{"formula": "Sc3Li2AsS4", "sg": "R-3m, no. 166", "case": "(0001)-oriented surface", "xc": "r²SCAN", "surface energy [J/m²]": 0.56}
{"formula": "SnHfF6", "sg": "R-3, no. 148", "case": "(11-26)-oriented surface", "xc": "r²SCAN", "remark": "perhaps lowered by a distortion", "surface energy [J/m²]": 0.12}
{"formula": "Ba2Sb2Te5", "sg": "P21/c, no. 14", "case": "(1 0 -1)-oriented surface", "xc": "r²SCAN", "surface energy [J/m²]": 0.20}
{"formula": "ZrBaO3", "sg": "I4/mcm, no. 140", "case": "(1 0 0)-oriented surface", "xc": "r²SCAN", "surface energy [J/m²]": 1.32}
{"formula": "Ga4Fe10V5Si", "sg": "I4/m, no. 87", "case": "(1 1 2)-oriented surface", "xc": "r²SCAN", "surface energy [J/m²]": 2.56}
{"formula": "Ba2Fe3O8", "sg": "C2, no. 5", "case": "(1 1 1)-oriented surface", "xc": "r2SCAN+U", "remark": "perhaps lowered by a distortion", "surface energy [J/m²]": 0.74}
{"formula": "Fe2Mn", "sg": "Fd-3m, no. 227", "case": "(1 1 1)-oriented surface", "xc": "r²SCAN", "surface energy [J/m²]": 2.19}
{"formula": "Ba5Sb3", "sg": "P63/mcm, no. 193", "case": "(11-20)-oriented surface", "xc": "r2SCAN+rVV10", "surface energy [J/m²]": 0.63}
{"formula": "Sb2Po2Te", "sg": "R-3m, no. 166", "case": "(0001)-oriented surface", "xc": "r2SCAN+D4", "surface energy [J/m²]": 0.17}
{"formula": "Os2MgO6", "sg": "P321, no. 150", "case": "(11-21)-oriented surface", "xc": "r²SCAN", "surface energy [J/m²]": 1.62}
{"formula": "ReBaO3", "sg": "C2/m, no. 12", "case": "(0 0 1)-oriented surface", "xc": "r²SCAN", "surface energy [J/m²]": 0.47}
{"formula": "FeAl", "sg": "P21/m", "case": "(210) surface", "xc": "r²SCAN", "surface energy [J/m²]": 1.78}
{"formula": "LiFeSiO4", "sg": "C2221", "case": "(101) surface", "xc": "r²SCAN", "surface energy [J/m²]": 1.04}
{"formula": "Ru3Ge7", "sg": "Im-3m, no. 229", "case": "(3 2 1)-oriented surface", "xc": "r²SCAN", "surface energy [J/m²]": 1.32}
{"formula": "rhombohedral B4C", "sg": "R-3m, no. 166", "case": "(01-12)-oriented surface", "xc": "r²SCAN", "surface energy [J/m²]": 2.51}
{"formula": "orthorhombic GaFeO3", "sg": "Pna21, no. 33", "case": "(0 0 1)-oriented surface", "xc": "r2SCAN+U", "remark": "may be polar", "surface energy [J/m²]": 1.90}
{"formula": "Be3MgSiP4", "sg": "P63mc, no. 186", "case": "(10-10)-oriented surface", "xc": "r²SCAN", "surface energy [J/m²]": 0.68}
{"formula": "anticotunnite Li2O", "case": "(0 1 1)-oriented surface", "xc": "r²SCAN", "surface energy [J/m²]": 0.83}
{"formula": "BiPb8Pd9CoZr9", "sg": "Imm2, no. 44", "case": "(0 1 0)-oriented surface", "xc": "GGA-PBEsol", "surface energy [J/m²]": 1.37}
{"formula": "BiSbSe3", "sg": "R3m, no. 160", "case": "(11-20)-oriented surface", "xc": "r2SCAN+rVV10", "surface energy [J/m²]": 0.52}
{"formula": "CoRe3", "sg": "Pm-3n, no. 223", "case": "(2 1 0)-oriented surface, no spin", "xc": "GGA-PBEsol", "surface energy [J/m²]": 3.47}
{"formula": "Co3Ni4Pt", "sg": "P4/mmm", "case": "(110) surface", "xc": "r²SCAN", "surface energy [J/m²]": 2.36}
{"formula": "CdSrCs2I6", "sg": "R3, no. 146", "case": "(01-15)-oriented surface", "xc": "r2SCAN+rVV10", "surface energy [J/m²]": 0.16}
{"formula": "Be2CoSi", "sg": "Fm-3m, no. 225", "case": "(1 1 1)-oriented surface, no spin", "xc": "r²SCAN", "remark": "perhaps lowered by a distortion", "surface energy [J/m²]": 0.79}